{"compound": "K4Ba2SnP4", "space_group": "Cc, #9", "method": "r2SCAN+rVV10", "effective hole mass along a direction tilted 25° from the normal to the a–b plane [m0]": 1.6, "hole mass mh at 11 degrees from [10−1] [m0]": 6.2, "hole effective mass along the b axis [m0]": 7.7}
{"compound": "KBe2B3O7", "space_group": "C2/c, #15", "method": "r2SCAN meta-GGA", "hole effective mass along the b axis [m0]": 2.0, "mh* along [10−1] [m0]": 5.9, "effective hole mass along a direction tilted 25° from the normal to the a–b plane [m0]": 13}
{"compound": "La3PuO7", "space_group": "Cmcm, #63", "method": "r2SCAN meta-GGA", "hole mass parallel to the c-axis [m0]": 3.5, "hole effective mass along the b axis [m0]": 7.1, "effective hole mass parallel to a [m0]": 14}
{"compound": "AgPdP2O7", "space_group": "C2, #5", "method": "r2SCAN meta-GGA", "hole effective mass along the b axis [m0]": 0.93, "hole mass mh at 21 degrees from [101] [m0]": 3.9, "hole mass mh at 4 degrees from [10−1] [m0]": 24}
{"compound": "K2PtCl4F2", "space_group": "I4/mmm, #139", "method": "r2SCAN meta-GGA", "hole effective mass in the ab plane [m0]": 5.6, "hole mass parallel to the c-axis [m0]": 2.3}
{"compound": "CsLiPuSe3", "space_group": "Cmcm, #63", "method": "r2SCAN+rVV10", "hole mass parallel to the c-axis [m0]": 0.93, "effective hole mass parallel to a [m0]": 1.4}
{"compound": "TbS2", "space_group": "P2_1/c, #14", "method": "r2SCAN meta-GGA", "hole mass parallel to the c-axis [m0]": 0.20, "hole effective mass along the b axis [m0]": 0.38, "effective hole mass parallel to a [m0]": 7.7}
{"compound": "C28H22Ag2Cl2O8", "space_group": "P-1, #2", "method": "r2SCAN+rVV10", "hole band mass in a direction inclined at 19° to [100] [m0]": 3.2, "hole mass mh at 13 degrees from [110] [m0]": 8.2, "effective hole mass along a direction tilted 6° from the normal to the a–b plane [m0]": 33}
{"compound": "Na7H5O", "space_group": "Cmcm, #63", "method": "r2SCAN meta-GGA", "effective hole mass parallel to a [m0]": 0.81}
{"compound": "NbCl4F", "space_group": "P-1, #2", "method": "r2SCAN+rVV10", "hole effective mass at 14° from the normal to the bc plane [m0]": 7.3, "hole mass mh at 16 degrees from [01−1] [m0]": 10, "hole mass mh at 19 degrees from [011] [m0]": 14}
{"compound": "Ca2VN3", "space_group": "Cmce, #64", "method": "r2SCAN meta-GGA", "effective hole mass parallel to a [m0]": 0.32, "hole mass parallel to the c-axis [m0]": 0.96, "hole effective mass along the b axis [m0]": 27}
{"compound": "Cs3Br3F", "space_group": "C2/m, #12", "method": "r2SCAN+rVV10", "mh* (12° from c) [m0]": 1.9, "hole effective mass at 12° from the normal to the bc plane [m0]": 18}
{"compound": "AgMgNiF6", "space_group": "C2/c", "method": "r2SCAN+U", "effective hole mass along a direction tilted 18° from the normal to the a–b plane [m0]": 3.1, "hole effective mass along the b axis [m0]": 3.2, "hole band mass in a direction inclined at 18° to [100] [m0]": 4.6}
{"compound": "CaYMo2O6", "space_group": "Pm, #6", "method": "r2SCAN+U", "hole mass mh at 2 degrees from [10−1] [m0]": 3.0, "hole effective mass along the b axis [m0]": 5.9, "hole mass mh at 5 degrees from [101] [m0]": 9.8}
{"compound": "Cs4Be3O5", "space_group": "C2/c, #15", "method": "r2SCAN meta-GGA", "effective hole mass along a direction tilted 9° from the normal to the a–b plane [m0]": 4.7, "hole effective mass along the b axis [m0]": 7.9, "hole band mass in a direction inclined at 9° to [100] [m0]": 17}
{"compound": "Gd2O2(CO3)", "space_group": "Cmcm, #63", "method": "r2SCAN meta-GGA", "hole mass parallel to the c-axis [m0]": 1.2, "hole effective mass along the b axis [m0]": 2.2, "effective hole mass parallel to a [m0]": 4.0}
{"compound": "SrAg2FeF8", "space_group": "P2/m, #10", "method": "r2SCAN+U", "hole effective mass along the b axis [m0]": 5.6, "mh* along [101] [m0]": 11}
{"compound": "NaNpOsO6", "space_group": "P-31c, #163", "method": "r2SCAN meta-GGA", "hole effective mass in the ab plane [m0]": 1.8}
{"compound": "Pb2RuF8", "space_group": "C2/m", "method": "r2SCAN meta-GGA", "hole mass mh at 25 degrees from [101] [m0]": 3.3, "hole effective mass along the b axis [m0]": 6.7, "hole mass mh at 18 degrees from [10−1] [m0]": 50}
{"compound": "CsTlBe2F8", "space_group": "C2/m, #12", "method": "r2SCAN meta-GGA", "hole mass mh at 6 degrees from [10−1] [m0]": 8.8, "hole effective mass along the b axis [m0]": 26, "hole mass mh at 9 degrees from [101] [m0]": 30}
{"compound": "C7H6BFO3", "space_group": "P-1, #2", "method": "r2SCAN+rVV10", "hole band mass in a direction inclined at 14° to [100] [m0]": 13, "hole effective mass at 14° from the b axis [m0]": 14, "effective hole mass along a direction tilted 12° from the normal to the a–b plane [m0]": 27}
{"compound": "CaAl4S7", "space_group": "Pmn21", "method": "r2SCAN meta-GGA", "hole mass parallel to the c-axis [m0]": 1.2, "effective hole mass parallel to a [m0]": 19}
{"compound": "CsPuF3", "space_group": "C2/m", "method": "r2SCAN meta-GGA", "hole effective mass along the b axis [m0]": 2.3}
{"compound": "Na2Ni(SeO4)2", "space_group": "P-1, #2", "method": "r2SCAN+U", "hole mass mh at 21 degrees from [01−1] [m0]": 4.8, "hole mass mh at 12 degrees from [101] [m0]": 10, "hole mass mh at 22 degrees from [1−1−1] [m0]": 19}